Simulation summary

[r2SCAN+rVV10] Ru(0001) with no preadsorbed species, gain peak (mostly the rock of CH3 bonded to C) in the infrared difference spectrum (after less before, reacting groups only, field normal to the surface, 20 cm-1 line width) of the step AlMe2(OiPr) → AlMe(OiPr)* + Me*, 1.0 nm² cell (remark: not checked against measurements; the product may have lower forms): integrated absorption intensity A gained per cell, as for one IR line of equal height = 9.7 km/mol
[r2SCAN+rVV10] hydroxylated (101) face of α-cristobalite SiO2 with 4.9 OH nm⁻² present as single silanols, gain peak (mostly the umbrella of CH3 bonded to Si) in the infrared difference spectrum (after less before, reacting groups only, field normal to the surface, 20 cm-1 line width) of the step O-H* + SiMe3(OMe) → O-SiMe2(OMe)* + CH4, 1.6 nm² cell (remark: not checked against measurements; the product may have lower forms): integrated absorption intensity A gained per cell, as for one IR line of equal height = 41 km/mol
[r2SCAN+rVV10] bare Mo(110), gain peak (mostly the antisymmetric C-H stretch of CH3 bonded to Si) in the infrared difference spectrum (after less before, reacting groups only, field normal to the surface, 20 cm-1 line width) of the step SiHMe3 → SiMe3* + H*, 1.1 nm² cell (remark: not checked against measurements; the product may have lower forms): integrated absorption intensity A gained per cell, as for one IR line of equal height = 2.8 km/mol
[r2SCAN+rVV10] hydroxylated monoclinic HfO2(001), with 7.6 bridging OH per nm², gain peak (mostly the O-H stretch of hydrogen-bonded OH bonded to two Hf) in the infrared difference spectrum (after less before, reacting groups only, field normal to the surface, 20 cm-1 line width) of the step O-H* + O-MoO2Cl* → (O)2MoO2* + HCl (earlier: MoO2Cl2 binds at O-H and loses Cl as HCl), 1.1 nm² cell (remark: not checked against measurements; the product may have lower forms): integrated absorption intensity A gained per cell, as for one IR line of equal height = 4.4 km/mol
[r2SCAN+rVV10] Ge(111):H with one H on every atop site, gain peak (mostly the symmetric C-H stretch of CH3 bonded to N) in the infrared difference spectrum (after less before, reacting groups only, field normal to the surface, 20 cm-1 line width) of the step Ge-H* + Hf(NMe2)4 → Ge-Hf(NMe2)3* + HNMe2, 1.2 nm² cell (remark: not checked against measurements; the product may have lower forms): integrated absorption intensity A gained per cell, as for one IR line of equal height = 65 km/mol
[r2SCAN+rVV10] β-Si3N4(0001) with NH2 and NH coverages of 6.0 and 6.0 nm⁻², gain peak (mostly the antisymmetric C-H stretch of CH3 bonded to C) in the infrared difference spectrum (after less before, reacting groups only, field normal to the surface, 20 cm-1 line width) of the step N-H* + Mo(NtBu)2(NMe2)2 → N-Mo(NtBu)2(NMe2)* + HNMe2, 1.5 nm² cell (remark: not checked against measurements; the product may have lower forms): integrated absorption intensity A gained per cell, as for one IR line of equal height = 49 km/mol
[r2SCAN+rVV10] (111) surface of MgO, hydroxylated with 13.1 bridging OH per nm², gain peak (mostly the O-H stretch of weakly hydrogen-bonded OH bonded to three Mg) in the infrared difference spectrum (after less before, reacting groups only, field normal to the surface, 20 cm-1 line width) of the step O-H* + Hf(NMe2)4 → O-Hf(NMe2)3* + HNMe2, 0.9 nm² cell (remark: not checked against measurements; the product may have lower forms): integrated absorption intensity A gained per cell, as for one IR line of equal height = 36 km/mol
[r2SCAN+rVV10] GaAs(110) with 1 ML OH atop surface Ga and 1 ML H atop surface As (one per site), gain peak (mostly the O-H stretch of weakly hydrogen-bonded OH bonded to Ga) in the infrared difference spectrum (after less before, reacting groups only, field normal to the surface, 20 cm-1 line width) of the step O-H* + SiMe3(NMe2) → O-SiMe3* + HNMe2, 1.4 nm² cell (remark: not checked against measurements; the product may have lower forms): integrated absorption intensity A gained per cell, as for one IR line of equal height = 9.6 km/mol
[r2SCAN+rVV10] dimerized Si(100) slab (2×1 reconstruction, one terminal H per dimer atom), gain peak (mostly the antisymmetric deformation of CH3 bonded to C) in the infrared difference spectrum (after less before, reacting groups only, field normal to the surface, 20 cm-1 line width) of the step Si-H* + Hf(NEtMe)4 → Si-NEtMe* + HfH(NEtMe)3, 1.2 nm² cell (remark: not checked against measurements; the product may have lower forms): integrated absorption intensity A gained per cell, as for one IR line of equal height = 5.0 km/mol